Computed values

crystal  symmetry  case  theory  remark  result
WC (tungsten carbide)  P-6m2, no. 187  single additional Ta atom, having replaced one W by kick-out, that W pushed off its site  r2SCAN meta-GGA  -  Ta Bader charge 1.76 e; magnetic moment on the Ta atom 0 Bohr magnetons; relaxation volume ΔV_rel 22.0 Å3; minimum Ta-C distance 2.21 Å; minimum Ta-W distance 2.83 Å
distorted, bare (100) slab of cubic TaN  -  surface Ta atom (bonded to 5 N, and to C of the adsorbate; 0.6 Å below the adsorbate-free surface's top heavy atom; one of 2 alike) beside intact adsorbed CoCp2, surface concentration Γ = 0.65 nm⁻²  r²SCAN on r²SCAN+rVV10 geometries  the thin slab distorts; the surface is metastable, as it has a lower form; partly dissociated, with a bond stretched by over 18%  atoms-in-molecules (AIM) charge on Ta in the ground state 1.90 e; net Bader charge of the core-ionized tantalum atom, core-hole charge included 1.38 e
one Ta atom on free-standing pristine monolayer 1H-WSe2, at 2% biaxial tension  -  where it lands  r²SCAN+rVV10  -  q_Bader(Ta) 0.73 e; m_Hirshfeld(Ta) 3.00 Bohr magnetons; net spin moment 5 Bohr magnetons; shortest Ta-Se distance 2.53 Å; shortest Ta-W distance 3.16 Å
excess Ta atom in non-crystalline Ir45Ta55  -  seeded in the largest open-volume sites and relaxed, site-averaged  r2SCAN meta-GGA  a learned potential made the glass  Bader partial charge of tantalum at rest, not at the saddle point 0.76 e; V_Bader(Ta) at the energy minimum 15.0 Å3; magnetic moment of Ta at its equilibrium site 0 Bohr magnetons; minimum interatomic distance to Ta at its resting site 2.52 Å
interstitial Ta atom in organosilicate glass (SiCOH) with 25% CH2 bridges  -  q = +1, average of the lowest-energy sites of the cells  r2SCAN meta-GGA  the glass is a bond-switching model  q_Bader(Ta) 2.20 e; net spin moment 0.0 Bohr magnetons
bare Ta(110)  -  surface Ta atom (bonded to 10 Ta, and to F of the adsorbate; 0.1 Å above the adsorbate-free surface's top heavy atom; one of 2 alike) beside reacted HF (split into F (on Ta) and H (on Ta)), coverage 0.81 per nm²  r²SCAN on r²SCAN+rVV10 geometries  other products may be lower  atoms-in-molecules (AIM) charge on Ta in the ground state 0.10 e; net Bader charge of the core-ionized tantalum atom, core-hole charge included -0.56 e
W  Pm-3n  Ta migration by the vacancy mechanism, on W's site, paired with a vacancy of W  r2SCAN meta-GGA  -  QTAIM (Bader) net atomic charge of Ta at the saddle point 0.73 e; magnetic moment of Ta at the transition state 0 Bohr magnetons; relaxation volume at the saddle point -4.0 Å3; closest Ta-W contact in the saddle-point configuration 2.54 Å
Pt (platinum)  Fm-3m, no. 225  substitutional Ta on the Pt site at the maximum of the generalized stacking fault energy (GSFE) curve for 1/6[11-2] slip on the (111) plane  r2SCAN meta-GGA  -  Bader charge of Ta at the site nearest the fault plane 1.92 e; distance between tantalum and its closest atom, for Ta on the site nearest the fault plane 2.73 Å; Q_Bader(Ta), far from the fault 1.92 e; shortest bond length of Ta in the bulk-like region away from the fault 2.746 Å; V_rel (far from the fault) 1.5 Å3